Computed values

- Pb₄SO₇ (space group R3): PBEsol (remark: doubtful: the cell and its end members may not have kept one structure) mixing energy relative to PbO₂ and PbS₂ in the Pa3̄ structure 121.1 meV per atom
- PbSO (space group P2₁3): MS2 (remark: doubtful: it includes the strain energy of another functional's geometry) mixing energy relative to PbO₂ and PbS₂ in the Pa3̄ structure 258.3 meV per atom